Simulation summary

Within PBEsol, the (010) surface of InSbTe4 (space group C2/m) (6.5 Å film) is found to have an electron affinity (EA) of 4.75 eV.
Within PBEsol, the CoCu₆Al(112̄0) surface (space group R3̄m, no. 166) (8.0 Å thick film) is found to have a surface energy of 1.73 J/m².
Within PBEsol, Br_O (site 2 of 3) in Al₄CO₄ (aluminum tetraoxycarbide) (space group Cmc2₁, no. 36) (substitution level 1/16) is found to have a calculated max. energy gap near EF of 0.976 eV and a calculated E_LUMO − E_HOMO of 0.000 eV.
Within MS-B86bl, a film, in (010) orientation, of CaZr₅N₆ (parent-cubic {110} orientation, thickness of about 15 Å, with replacement of the outermost nitrogen by arsenic) is found to have a calculated band gap of 0.00 eV.
CdZn₆O₇ (space group Imm2, no. 44) was studied in r2SCAN+D4, where its calculated max. energy gap near EF equals 0.861 eV and its calculated E_LUMO − E_HOMO equals 0.861 eV.
The (001) surface of Pb5Se4Te (space group Immm) (10.9 Å film) was studied in r2SCAN, where its surface energy equals 0.47 J/m².
Within LDA, Pt_Ir in Sr₅Ir₃O₁₂ (space group P6̄2m, no. 189) (substitution level 1/6) is found to have a density of states within about 0.4 eV of the Fermi energy of 0.512 states/eV per atom.
Bi_Sn (site 1 of 2) in Si₃Ge₂Sn (space group Pmm2, no. 25) (substitution level 1/4) was studied in HSE06, where its calculated max. energy gap near EF equals 0.295 eV and its calculated E_LUMO − E_HOMO equals 0.000 eV.